Simulation summary

a-SiO2 (4.1 OH/nm²), (benzene)(1,3-cyclohexadiene)ruthenium adsorbed on a full inhibitor layer of acetic acid (bound by AcOH + OH* → C2H3O2* + H2O; 3.4 per nm²), 1.45 nm² surface unit cell by HSE06-D3(BJ)//r2SCAN+rVV10 (remark: not checked against measurements; one patch of a glass that a learned potential made; the slab has a lower form) → E_ads of the molecule (negative = bound) -0.79 eV